DFT results

Calculations on Co3NiSi8 (C2/m) (+1.5% biaxial strain in the (100) plane) with DFT (PBEsol) yield a unit-cell parameter a of 12.37 Å, a cell parameter along the b axis of 3.820 Å, a cell parameter along the c axis of 6.616 Å, a ρ_calc of 4.970 g/cc, a nearest-neighbor distance averaged over all atoms of 2.299 Å and a minimum distance from Co to its nearest neighbors of 2.283 Å.

With DFT (PBE), we obtain for FeCrLa2O6 (P4/mmm, No. 123) (remark: not the ground state) a unit-cell parameter a of 3.855 Å, a cell parameter along the c axis of 7.897 Å, a ρ_calc of 6.817 g/cc and a nearest-neighbor distance averaged over all atoms of 2.091 Å.